Compound	Space group	System	Theory	Remark	Result
β-ZrF4(-111)	-	ligand transfer F* + AlCl2(CH3) → Cl* + AlFCl(CH3), which hands Cl to a top Zr atom (originally bonded to 6 F), 1.80 nm² cell	transition-state theory on HSE06-D3(BJ)//r²SCAN+rVV10	r2SCAN+rVV10 missed its lab check on barriers; a higher saddle may lie on the way; the products lie above the transition state	log10 of the rate constant (s⁻¹) from the adsorbed state at 150 °C 5.6; log10 of the rate constant (s⁻¹) from the adsorbed state at 250 °C 7.0; log10 of the rate constant (s⁻¹) from the adsorbed state at 350 °C 8.0
amorphous In2O3 (a-In2O3)	-	In atom (bonded to 5 O at 2.07 to 2.20 Å), defect-free, quenched sample 5	HSE06 on r²SCAN geometries	such values missed their lab check, which had only other elements; a learned potential made the glass	¹¹⁵In nuclear quadrupole coupling constant (C_Q) 192 MHz
amorphous In-Ga-Zn oxide (In:Ga:Zn = 1:3:6)	-	O atom (bonded to 1 In, 1 Ga and 1 Zn; 3.53 Å from the defect) at an O vacancy holding one H (charge +1; as H on metal; the missing O was bonded to 3 In and 1 Zn; nearest metals In at 2.2 Å, In at 2.5 Å, Zn at 2.5 Å, In at 2.5 Å and In at 3.0 Å)	r2SCAN	not checked against measurements; a learned potential made the glass; without the cell's charged background, about 0.2 eV higher per unit of positive charge; with the core hole its sign may differ	initial-state O 1s binding energy relative to the average for oxygen in the defect-free film -0.45 eV; O 1s binding energy shift in the initial-state approximation, relative to the same atom without the defect 0.05 eV
Si2H6* on Co/Si-terminated CoSi(100) bearing 1.3 pre-adsorbed N,N′-diisopropylacetamidinate (iPr-amd) ligands per nm²	-	1.56 nm² cell, iPr-amd: N,N'-diisopropylacetamidinate	RPBE//rev-vdW-DF2	the same calculation in rev-vdW-DF2 missed its lab check on clean surfaces; it may split as it lands	E_ads (negative if bound) -0.72 eV
bare (010) β-Ga2O3	-	surface Ga atom (bonded to 3 O, and to O of the adsorbate; level with the adsorbate-free surface's top heavy atom) beside reacted AlMe2(OiPr) (split into C4H10AlO (on Ga and O) and CH3 (on Ga)), coverage 0.73 per nm²	HSE06 ΔSCF on r²SCAN+rVV10 geometries	its lab check passed, but had no case like this; the surface is metastable, as it has a lower form; its calibration, in a metal, may not carry over; other products may be lower	Ga 2p3/2 binding energy (referenced to the vacuum level of the adsorbate-free surface, calibrated to one measured line) 1123.62 eV
In-Ga-O in the amorphous phase (In:Ga at. ratio 1:5)	-	O atom (bonded to 3 Ga; 1.72 Å from the defect) at an O vacancy (charge +2; the missing O was bonded to 3 Ga; nearest metals Ga at 1.9 Å, Ga at 1.9 Å, Ga at 2.0 Å, Ga at 3.5 Å and Ga at 3.6 Å)	r2SCAN	such values missed their lab check; a learned potential made the glass	¹⁷O QCC (C_Q) 4.85 MHz; EFG tensor asymmetry 0.34
anatase TiO2 with 1 Nd for Ti and 1 interstitial H in 16 formula units	-	lowest arrangement found, stress-free, space group Pm, the ideal anatase cell's axes a ≤ b	LDA	the same calculation in r2SCAN+rVV10 missed its lab check	a-axis soft-mode frequency 265 cm⁻¹; soft-mode wavenumber along b 245 cm⁻¹; frequency of the c-polarised soft phonon 330 cm⁻¹; a-axis soft-mode contribution normalized to the a-axis ionic dielectric constant 0.19; soft-mode fraction of the ionic dielectric constant along b 0.13; soft-mode share of the c-axis lattice permittivity 0.13
molybdenum (Mo)	#229	pair of substitutional aluminum (replacing molybdenum) and interstitial boron atoms, 108-site supercell	r2SCAN	not checked against measurements; too high if a lone guest has a lower form; the interaction reaches far, so further shells and periodic images may matter; only an order of magnitude, with no vibrational entropy	equilibrium log₁₀[c_pair/(c1 c2)] in dilute solution at 100 °C (c1 and c2 for unpaired atoms, all concentrations per host atom) 5.5; equilibrium log₁₀[c_pair/(c1 c2)] in dilute solution at 400 °C (c1 and c2 for unpaired atoms, all concentrations per host atom) 3.3
rhodium aluminide (RhAl)	#221	randomly distributed F_Rh substitutional defects, 11.8 per 100 lattice sites, or 24% of the Rh sites	PBEsol	the lattice partly rebuilt itself on relaxing	Fermi-level DOS per atom 0.24 states/(eV atom)
MoP	P-6m2	interstitial Cl, most stable site, Cl next to 3 Mo and 6 P, Cl taken from HCl with release of H2	r²SCAN+rVV10 on rescaled r²SCAN geometries	not checked against measurements	E_sol (no ZPE) 7.26 eV; impurity solution energy after r2SCAN zero-point correction 7.29 eV
magnesium oxide (MgO)	#225	Ga dopant on a Mg site neighboring a Na dopant on a Mg site, in its lowest form at each charge	DD-r²SCAN	the pair may not be bound; not checked against measurements	E(0/-2) - E_VBM 7.64 eV; pressure derivative of the (0/-2) level position above the valence-band maximum 57 meV/GPa; linear pressure coefficient of E_CBM − ε(0/-2) 8 meV/GPa
clean monoclinic HfO2(001) slab	-	O atom (bonded to C, and to Hf of the surface) of intact adsorbed CO2, coverage 0.95 per nm²	PBEsol ΔSCF on r²SCAN+rVV10 geometries	its lab check passed, but had no case like this; the surface is metastable, as it has a lower form	O 1s binding energy (referenced to the vacuum level of the adsorbate-free surface, calibrated to one measured line) 538.04 eV; ΔBE(O 1s) vs. the substrate peak 1.86 eV
(001) facet of SnF4	-	ligand transfer F* + Sn(acac)2 → acac* + SnF(acac), which hands acac to a top Sn atom (originally bonded to 6 F), 1.65 nm² cell	r²SCAN+rVV10	-	length of the newly formed O-Sn bond in the product 2.02 Å
In-Zn-O in the amorphous phase (In:Zn at. ratio 2:1)	-	Zn atom (bonded to 4 O; 3.44 Å from the defect) at an O vacancy (charge 0; the missing O was bonded to 3 In and 1 Zn; nearest metals In at 1.7 Å, In at 2.2 Å, Zn at 2.3 Å, In at 2.7 Å and Zn at 3.4 Å)	r2SCAN	such values missed their lab check; a learned potential made the glass; it may ionize in a larger cell	C_Q(⁶⁷Zn) 26.7 MHz; EFG tensor asymmetry 0.31
dangling bond on a Si atom bonded to three N, with S added, near the interface of SiO2 on Si3N4	-	6.8 Å into the amorphous Si3N4 from interface 1	HSE06	one site in one model; the passivant also bonds to other atoms; its rebonding leaves an atom further out short of a bond	M_tot (spin) for charge state 0 1 μ_B; minimum bond length at the S atom (S–N bond), charge state 0 1.741 Å; Q(S) from IAO analysis, charge state 0 0.05 e; largest Hirshfeld atomic magnetic moment, on Si, in charge state 0 0.57 μ_B
diamond-cubic germanium	#227	Cu at a substitutional site, at the measured lattice, charge -1, spin 1, about C3v symmetry, nucleus: Ge with 4 Ge at 2.45 to 2.46 Å, 6.15 Å from the atom with the most spin, mean of 6 alike	HSE06	the ground state is unsure; probably depends on the cell's size; sensitive to the k-mesh; the isotropic part lacks core polarization	a_iso(⁷³Ge) -2.62 MHz; ⁷³Ge anisotropic hf coupling A_aniso (A∥ = A_iso + 2A_aniso) -1.08 MHz
alpha-quartz SiO2	P3221	vacancy of O next to a vacancy of O, net spin 1 μB at charge +1 and 0 μB at charge 0, in a metastable form at charge 0	r²SCAN + one-dimensional multiphonon theory with HSE06 coupling	one charge is never the lowest (negative U); other routes probably dominate; depends on where the coupling is taken; such values missed their lab check badly, and real capture can be far faster	direct MPE electron capture cross section at 300 K (initial charge +1) 3.3e-18 cm²
zincblende zinc sulfide	-	Mo dopant on a Zn site	DD-RSH-CAM	-	nearest-neighbour Mo–S distance, charge state +2 2.30 Å; magnitude of the Mo displacement from its lattice site for defect charge +2 0.06 Å; nearest-neighbour Mo–S distance, charge state +1 2.34 Å; magnitude of the Mo displacement from its lattice site for defect charge +1 0.14 Å; nearest-neighbour Mo–S distance, charge state 0 2.40 Å; magnitude of the Mo displacement from its lattice site for defect charge 0 0.01 Å
bilayer of BiTeI (Te-Bi-I from the bottom) on BiTeI (I-Bi-Te from the bottom) sliding from AcB CaB to AcB AbC stacking	-	sites lettered from the bottom, anions in capitals	rev-vdW-DF2	the same calculation in r2SCAN+rVV10 missed its lab check; sensitive to the choice of valence shells	domain wall (DW) width (shear type, Frenkel-Kontorova estimate) 2.34 nm
unmodified aluminum (111)	-	ordered monolayer of the alcohol C8H18O (R-OH → RO* + ½ H2, R = octyl), 4.84 molecules per nm², 1 per cell	rev-vdW-DF2	not checked against measurements; a thicker slab binds a little more weakly	grafting energy per molecule from the vapour onto the ungrafted surface (favourable when negative) -1.64 eV; energy change per unit area on reaction of the gas with the uncoated surface (negative if energy is released) -7.9 eV/nm²
ordered Hf0.5Zr0.5O2	#7	Sr dopant on a Hf site neighboring a Ta dopant on a Hf site, polar orthorhombic phase, Hf and Zr in alternate (001) planes, charge 0, spin 1/2, about C1 symmetry, nucleus: O with 2 Hf at 2.03 to 2.14 Å and 1 Zr at 2.16 Å, 4.56 Å from the atom with the most spin	r²SCAN on HSE06 geometries	this charge is never the stable one	CQ(¹⁷O) 1.33 MHz; net spin within the atom's Voronoi cell 0.025 electrons
bare (100) surface of ZrN	-	ordered monolayer of the carboxylic acid C11H5F17O2 (R-COOH → RCOO* + ½ H2, R = 1H,1H,2H,2H-perfluorodecyl), 3.82 molecules per nm², 2 per cell	BEEF-vdW on rev-vdW-DF2 geometries	not checked against measurements	grafting energy per molecule from the vapour onto the ungrafted surface (favourable when negative) -3.57 eV; substrate workfunction (WF) before SAM deposition 2.70 eV
bare anatase TiO2(101)	-	F atom (bonded to Ti of the surface; F-surface Ti 1.75 Å) of reacted XeF2 (split into Xe (with no bond to the surface) and 2 × F (on Ti)), coverage 0.86 per nm²	r²SCAN on r²SCAN+rVV10 geometries	other products may be lower	Bader charge on F in the ground state -0.60 e; Bader charge of F with the core hole (hole charge included) 0.05 e; adsorbate Bader electron gain in the core-hole state (overstates charge transfer) 0.32
Si_In-substituted γ-InSe (R3m) at an Si fraction of 3.12% on the In site, 5.3×10²⁰ cm⁻³	-	bulk layered crystal, periodic array of neutral dopants, site beside 3 Se and 1 In (in its layer's upper half, along z), at the undoped r2SCAN+rVV10 lattice, site symmetry 3m, no spin-orbit coupling	r²SCAN on r²SCAN+rVV10 geometries	not checked against measurements; another form is close in energy, and other methods may prefer it	Fermi level relative to the conduction band minimum in the rigid-band model of the undoped host with the same number of electrons 0.771 eV; density of states at EF with the host bands unperturbed and EF shifted to give the same electron concentration 4.9e+21 per eV per cm³
Ta4N5	#87	Mn at an interstitial site	r2SCAN	-	QTAIM atomic charge q(Mn) 1.26 e; local magnetic moment on Mn 3.91 μ_B; trace of the relaxation volume tensor 5.6 Å³; minimum Mn-N distance 2.19 Å
zeta-niobium pentoxide	-	Co at an interstitial site	r²SCAN with HSE06 band edges	a lower state may be missing; less sure for a partly filled d or f shell; the host's gap is unsure	E(+4/+3) - E_VBM 1.08 eV; E_CBM - E(+4/+3) 2.98 eV; E(+3/+2) - E_VBM 2.42 eV; E_CBM - E(+3/+2) 1.64 eV; E(+2/+1) - E_VBM 2.99 eV; E_CBM - E(+2/+1) 1.07 eV
amorphous Al2O3	-	one triplet O2 molecule	rev-vdW-DF2 on r²SCAN+rVV10 geometries	not checked against measurements; a learned potential made the glass; the search can miss sites where the gas takes an electron or reacts; for the intact gas, which may also react with the glass; in some cells the gas reacts beyond the saddle, or the gas is partly an ion, which semilocal DFT favours, or some of the gas's spin passes to the glass, or a lower path may be missing, or what the saddle joins is unconfirmed, or the barrier is only a lower bound for its path, or the top is approximate, as no saddle converged, or the gas only turns or shifts at the saddle	median of ETS − E_gas for permeation over 5 cells (TS: highest point of the easiest path through the glass, gas: free-gas reference state) 4.17 eV; activation energy for diffusion, from the most stable site to the top of the easiest path through the glass (median of 5 cells) 3.42 eV
SiH2Cl adsorbed on Ni-terminated δ-Ni2Si(100) (axes b < a < c) precovered with 22.9 Ni per nm²	-	1.05 nm² cell	rev-vdW-DF2	this method missed its lab check on clean surfaces	ΔEf (vs. SiH4(g), HCl(g), H2(g)) -3.20 eV; ΔE_ads relative to the clean surface (positive = weaker adsorption) -0.50 eV
Si(100)-(2×1), with one H on each dimer atom	-	reaction Si-H* + B(OEt)3 → Si-B(OEt)2* + EtOH (ligand exchange on a hydrogen-ended surface), 1.18 nm² cell	r²SCAN+rVV10	-	zero-point energy correction to the activation barrier from the adsorbed state 0.01 eV; zero-point energy of the transition state relative to that of the isolated reactants 0.00 eV; ZPE contribution to the adsorption energy of the intact reactant 0.00 eV; ΔZPE (separated reactants → separated products) 0.04 eV
amorphous Ga-Zn oxide (Ga:Zn = 5:1)	-	Ga atom (bonded to 4 O; 2.43 Å from the defect) at interstitial H (charge +1; as a hydroxyl; nearest metals Ga at 2.4 Å, Ga at 2.5 Å, Ga at 2.9 Å, Ga at 3.0 Å and Ga at 3.0 Å)	HSE06 on r²SCAN geometries	such values missed their lab check; a learned potential made the glass	C_Q(⁷¹Ga) -13.4 MHz
amorphous InGaZnO4 (cooled at 3 K/ps)	-	In atom (bonded to 5 O; to 6 O without the defect; 2.17 Å from the defect) at an O vacancy with one H 2.3 Å away (charge -1; as H on metal; the missing O was bonded to 2 In and 1 Ga; the metals nearest to the vacant site are Ga at 1.4 Å, In at 1.8 Å, In at 2.2 Å, Ga at 3.3 Å and Zn at 3.5 Å)	LAK on r²SCAN geometries	such values missed their lab check, which had only other elements; a learned potential made the glass; metals trap two of the electrons, and in HSE06 such forms are almost never as stable as charge +1	¹¹⁵In nuclear quadrupole coupling constant (C_Q) -266 MHz
In-Ga-Zn oxide (amorphous, 10:1:1 metal atomic ratio)	-	O atom (bonded to 4 In; 3.40 Å from the defect) at interstitial H (charge -1; as H on metal; nearest metals In at 1.8 Å, In at 2.8 Å, Zn at 2.9 Å, Ga at 3.2 Å and In at 3.2 Å)	HSE06 on r²SCAN geometries	such values missed their lab check; a learned potential made the glass; usually not the lowest form at this charge; includes a lasting rearrangement of the glass	¹⁷O QCC (C_Q) -2.95 MHz